Within HISS, a Sr₂SbSnP(010) slab in P2₁/m (slab thickness = 4.4 Å) is found to have a valence band maximum below the vacuum level of 4.39 eV.